When an isolated neutral Ta–Bi atom pair (lowest electronic state found, relative to the separate atoms) is calculated with scalar-relativistic PBE0 (remark: not checked against measurements), the interaction energy (1 Å apart) is 352.5 eV and the interaction energy (1.1 Å apart) is 227.9 eV.
When AlB2-type MgB2 is calculated with r2SCAN (VASP) (remark: not checked against measurements), the product ρλ of resistivity and mean free path (constant mean free path, along a) is 8.63 ×10⁻¹⁶ Ω m², the product ρλ of resistivity and mean free path (constant mean free path, along c) is 11.0 ×10⁻¹⁶ Ω m² and the product ρλ of resistivity and mean free path (constant mean free path, averaged over directions) is 9.31 ×10⁻¹⁶ Ω m².
We ran PBEsol on r2SCAN+rVV10 geometries on a shorted capacitor of polar (Pca21) Hf0.5Zr0.5O2 (001) between Ti-ended TiN(111) electrodes (8 cation planes thick, ordered alloy, rock-salt TiN strained to fit the film, abrupt single-domain model, polarization counted from cubic fluorite) (remark: the same calculation in r2SCAN+rVV10 missed its lab check; includes any change in the interface's bonding) and found that its change in the electron barrier on polarization switching (pointing away from the electrode minus toward it) is 0.27 eV.
When gaseous VO(NH2)2 (name: diamidooxovanadium) is calculated with PBE0-D3(BJ)//ωB97X-D3(BJ) (remark: not checked against measurements), the vertical ionization energy is 8.20 eV, the adiabatic ionization energy is 7.91 eV, the vertical electron affinity is 0.18 eV, the adiabatic electron affinity is 0.83 eV and the anion vertical detachment energy is 1.59 eV.
We ran r2SCAN on r2SCAN+rVV10 geometries on an N atom (in H3N2Ru; bonded to 2 H, N and Ru) of the adsorbed product of the step O-Ru(C5H5)* + N2H4 → O-Ru(NHNH2)* + CpH (earlier: RuCp2 binds at O-H and loses Cp as CpH) on α-cristobalite SiO2 (101) with silanol number αOH = 4.9 nm⁻² (single silanols) (coverage 0.61 per nm²) (remark: the product may have lower forms) and found that its Bader charge of N (ground state) is -0.80 e, its Bader charge of N (with the core hole, counting its charge) is -0.96 e and its adsorbate's gain of Bader electrons with the core hole (which overstates the charge transfer) is 0.25.
When an N atom (bonded to 2 H and C, and to Zr of the surface; donating an H bond to O) of intact adsorbed aniline on bare monoclinic ZrO2(-111) (coverage 0.75 per nm²) is calculated with PBEsol ΔSCF on r2SCAN+rVV10 geometries (remark: its lab check passed, but had no case like this), the core-level N 1s binding energy (from the vacuum level of the adsorbate-free surface, calibrated to one measured line) is 405.27 eV.
When a Ga atom (bonded to 4 O at 1.81 to 1.91 Å) (the higher in coupling of 2 such) in a-In–Ga–Zn–O with cation ratio In:Ga:Zn = 1:3:2 (defect-free, quenched sample 5) is calculated with r2SCAN (remark: such values missed their lab check; a learned potential made the glass; the sign means little, as η is near 1), the quadrupole coupling C_Q of ⁷¹Ga is 12.8 MHz and the field-gradient asymmetry η is 0.90.
We ran r2SCAN-D4/SMD//B3LYP-D4 on Si-N bond scission by aqueous H3PO4 in Si(NH2)3-NHSi(OH)3 (a model cluster for Si3N4) (3 further explicit waters, etchant at 1 mol/L, associative path) (remark: this method missed its lab check) and found that its Gibbs energy of the fourth transition state relative to the separated reactants (Si-N breaks, 25 °C) is -42.8 kJ/mol and its Gibbs energy of the product complex relative to the separated reactants (25 °C) is -63.6 kJ/mol.
When Al(CH3)F2 on Mo(110) is calculated with RPBE//rev-vdW-DF2 (remark: the same calculation in rev-vdW-DF2 missed its lab check on binding energies; some starts fell apart, so it may be short-lived), the harmonic free energy of adsorption at 10 Pa (200 °C) is 0.21 eV, the harmonic free energy of adsorption at 10 Pa (300 °C) is 0.47 eV and the harmonic free energy of adsorption at 10 Pa (400 °C) is 0.73 eV.
When an O atom (bonded to 2 In and 2 Zn; 2.64 Å from the defect) at interstitial H (charge +1; as a hydroxyl; nearest metals Zn at 2.5 Å, In at 2.6 Å, Ga at 2.7 Å, In at 2.8 Å and Zn at 2.9 Å) in a-In–Ga–Zn–O with cation ratio In:Ga:Zn = 1:1:4 is calculated with LAK on r2SCAN geometries (remark: such values missed their lab check; a learned potential made the glass), the quadrupole coupling C_Q of ¹⁷O is 3.56 MHz.
We ran r2SCAN+rVV10 on the adsorbed H atom on suspended monolayer SnS with the puckered, black-phosphorus-like structure (remark: not checked against measurements) and found that its binding energy of the free neutral atom to the sheet (positive if bound) is 1.04 eV.
When Sn substituting for Al at the I1 intrinsic stacking fault on (0001) in aluminum nitride AlN (P6_3mc) (charge +1) is calculated with HSE06 on r2SCAN geometries (remark: not checked against measurements), the segregation energy (on the site nearest the fault plane, negative if bound, from the side of the polar fault on which the guest's energy is lower) is -0.001 eV and the segregation energy (on the lowest site near the fault, negative if bound, from the side of the polar fault on which the guest's energy is lower) is -0.003 eV.
We ran ωB97M-V//ωB97X-D3(BJ) on the gas-phase dissociation BH2(OMe)⁺ → BH2 + OCH3⁺ (rearranged) (remark: not checked against measurements) and found that its dissociation energy at 0 K is 2.89 eV.
When the reaction MoCl4* + Si* → MoCl3* + SiCl* on Si-terminated hexagonal MoSi2(10-11) is calculated with harmonic transition-state theory on r2SCAN+rVV10//rev-vdW-DF2 (remark: the same calculation in rev-vdW-DF2 missed its lab check on barriers; the surface itself rearranges), the log10 of the forward rate constant in s⁻¹ (200 °C, per site at unit coverages) is 6.5, the log10 of the forward rate constant in s⁻¹ (300 °C, per site at unit coverages) is 7.6, the log10 of the forward rate constant in s⁻¹ (400 °C, per site at unit coverages) is 8.3 and the log10 of the backward rate constant in s⁻¹ (300 °C, per site at unit coverages) is 1.0.
When HfO2:Sc (Pca2₁, 6.25% cation-site substitution, 1.56% of O sites vacant for charge balance) ((111) film at 0% biaxial strain, one quasi-random Hf30Sc2O63 cell, single domain, axis 1 the long one and 3 along the polarization as counted from fluorite) is calculated with LDA (remark: not checked against measurements), the elastic constant C44 is 89 GPa, the elastic constant C55 is 93 GPa and the elastic constant C66 is 131 GPa.
When lanthanum incorporated on the aluminum sublattice (LaAl) in MgAl2O4 spinel (Fd-3m) is calculated with HSE06, the emission width at 300 K (electron capture at charge +1) is 0.64 eV.
We ran optB88-vdW//r2SCAN+rVV10 on the reaction WCl5 → WCl4* + Cl* at a full inhibitor layer of acetylacetone (enol) (bound by Hacac → C5H7O2* + ½ H2; 3.4 per nm²) on TiN (100), bare (1.78 nm² cell) (remark: not checked against measurements) and found that its transition-state energy (relative to the separated reactants) is 0.07 eV, its shift of the transition-state energy by the inhibitor (inhibited less uninhibited surface, each at its best site) is 4.54 eV and its reaction energy (from the separated reactants to the adsorbed products) is -0.75 eV.
We ran ωB97X-D3(BJ) on gaseous RuCp(allyl)(CO) (name: (allyl)(carbonyl)(cyclopentadienyl)ruthenium) and found that its zero-point energy is 4.541 eV.
When Cr on Ga's site in InGaZnO4 (P2/m) (Ga and Zn ordered in rows, charge 0, spin 3/2, about Cs symmetry, nucleus: Ga with 5 O at 1.90 to 2.14 Å, 3.06 Å from the atom with the most spin) is calculated with DD-PBE0 on HSE06 geometries, the quadrupole coupling eQVzz/h of ⁶⁹Ga is 7.01 MHz and the net spin on the atom (in its Voronoi cell) is 0.006 electrons.
We ran r2SCAN-D4//ωB97M-V on the gas-phase reaction V(OtBu)4 → V(OH)(OtBu)3 + Me2C=CH2 (remark: not checked against measurements) and found that its activation enthalpy at 298 K (one step) is 188.9 kJ/mol.
We ran r2SCAN+rVV10//rev-vdW-DF2 on adsorbed CHCHCHCHCH on Si-terminated NiSi2(111) (remark: the same calculation in rev-vdW-DF2 missed its lab check) and found that its formation energy (against CH4(g) and H2(g)) is 6.15 eV.
We ran r2SCAN on an In atom (neighbours O at 2.05, 2.08, 2.14, 2.19 and 2.29 Å; nearest metal Zn at 2.97 Å; 2.9 Å from the defect) at interstitial H (charge 0; as H on metal; nearest metals Zn at 1.8 Å, Zn at 1.8 Å, In at 2.9 Å, In at 3.0 Å and Zn at 3.2 Å) in amorphous ternary oxide containing indium and zinc in a mole ratio of 1 to 1 (remark: a learned potential made the glass; the structure isn't a minimum in HSE06; this form is never the stable one in HSE06) and found that its net s spin on the atom (in its PAW sphere) is -0.002 electrons, its net p spin on the atom (in its PAW sphere) is -0.003 electrons and its net d spin on the atom (in its PAW sphere) is 0.000 electrons.
When the removal of one surface atom as CO(g) on initially clean diamond(100)-(2×1) with symmetric dimers after adsorption of 7.9 O atoms per nm² (1.01 nm² cell) is calculated with HSE06//r2SCAN+rVV10 (remark: not checked against measurements; a rebuilt layer, which a real surface needn't reach; an upper bound; r2SCAN+rVV10's magnetism here may be an artefact), the removal energy (at the easiest site found, with any ligands taken from the surface) is 2.57 eV.
We ran B3LYP-D4/C-PCM on the first intermediate in the aqueous cleavage of the Al-O bond of Al(OH)2(H2O)-OAl(OH)2(H2O) (a cluster model of Al2O3) by H2O2 (keeping its O-O bond) (3 further explicit waters, etchant at 1 mol/L, a path on which the metal first binds the new group; at this point: with the bond whole and a new group other than water on the metal) and found that its Al-O distance (bond to the leaving group) is 1.823 Å.
We ran PBEsol on polar orthorhombic (Pca21) HfO2 with Mg on 6.25% of the cation sites and Ta on 12.5% of the cation sites (stress-free, one quasi-random Hf26Ta4Mg2O64 cell) and found that its mean static permittivity (at fixed strain) is 23.5, its static permittivity along the long axis a (at fixed strain) is 20.9, its static permittivity along b (at fixed strain) is 25.9 and its static permittivity along the polar axis c (at fixed strain) is 23.6.
We ran PBEsol ΔSCF on r2SCAN+rVV10 geometries on a Cl atom (bonded to 2 Al and 2 Ru of the surface) of reacted PCl3 (split into P (on Al and Ru) and 3 × Cl (on Al and Ru)) on clean RuAl(110) slab (coverage 1.00 per nm²) (remark: not checked against measurements; other products may be lower) and found that its core-level Cl 2p3/2 binding-energy shift (relative to Cl bonded to P in gaseous PCl3, after adding the adsorbate-free surface's work function) is -2.58 eV.
When a carbon–oxygen defect pair (C_i–O_i) in Si-I (net spin 1 μB at charge +1 and 0 μB at charge 0) is calculated with HSE06 (remark: such barriers missed their lab check, and real ones can be far lower), the classical capture barrier from the configuration-coordinate curves (electron capture at charge +1) is 1.18 eV, the Marcus capture barrier (electron capture at charge +1) is 1.07 eV, the classical capture barrier from the configuration-coordinate curves (hole capture at charge 0) is 0.25 eV and the Marcus capture barrier (hole capture at charge 0) is 0.20 eV.
We ran r2SCAN with HSE06 band edges on zinc in an interstitial position (Zn_i) in sinoite (Si2ON2) (in the growth that favours it most, with chemical potentials relative to the elements of 0 eV for Zn) (remark: a lower state may be missing; an unsure finite-size correction; not checked against measurements) and found that its formation energy with Fermi level at valence band top (charge +2) is -2.87 eV, its formation energy with Fermi level at valence band top (charge -3) is 22.14 eV and its formation energy with Fermi level at valence band top (charge -4) is 28.75 eV.
When an isolated pair of neutral Re and Hg atoms (lowest electronic state found, head-on collision, by centre-of-mass energy) is calculated with scalar-relativistic Hartree-Fock (remark: not checked against measurements), the distance of closest approach (at 300 eV) is 1.025 Å, the distance of closest approach (at 1000 eV) is 0.782 Å and the distance of closest approach (at 3000 eV) is 0.590 Å.
When the etch step *RhF2 + *F → RhF3(g) (the Rh is an adatom, and takes F from the terrace) on Rh(111) with 1.0 F per nm² on its terrace (0.99 nm² cell) is calculated with r2SCAN+rVV10 (remark: r2SCAN+rVV10's magnetism here may be an artefact), the zero-point correction to the activation barrier is -0.02 eV.
When Cl substituting for Al at the Σ5 (310)[001] symmetric tilt grain boundary in CsCl-type RhAl (one solute atom per 0.84 nm²) is calculated with r2SCAN (remark: not checked against measurements; the solute relaxes over 1 Å off that site), the segregation energy from a substitutional site in bulk RhAl (negative if bound) (most stable site) is -2.34 eV.
We ran r2SCAN on a free-standing 1.24 nm diameter [100] nanowire of TaAs (I41md) (24 atoms per repeat, as Ta12As12) (remark: partly reconstructed from the ideal cut; magnetic here, unlike the bulk, perhaps spuriously; its moments gain little, and may vanish with more k-points) and found that its largest atomic magnetic moment is 0.30 μB, its lowest atomic magnetic moment (negative if opposed to the largest) is -0.25 μB and its net sum of the atomic magnetic moments (per 24-atom cell) is 0.02 μB.